## (010)-oriented AlCuSTe surface in Cc, t_film = 11.9 Å
PBEsol+D3(BJ) results
remark: doubtful: it includes the strain energy of another functional's geometry
surface energy: 0.80 J/m2

## (101̄0)-oriented Ga₂Co₂Ge surface in P3̄m1, t_film = 10.2 Å
WC results
remark: doubtful: it includes the strain energy of another functional's geometry
surface energy: 1.94 J/m2